crystal & case & functional & remark & segregation energy from an interstitial site in bulk Rh (negative if bound) [eV] \\
\hline
B segregated at the Σ3 (111)[1-10] symmetric tilt grain boundary in fcc Rh & solute replacing Rh at 0.7 Å from the GB plane, coverage of 1 atom per 0.75 nm² & DFT-r2SCAN & this method missed its lab check; the solute relaxes over 1 Å off that site & 1.21 \\